Computed values

formula	symmetry	system	functional	γ$_{surf}$ [J m-2]
LaRuGe	P4/nmm	(100) facet, 4.3 Å thick film	PBEsol	1.3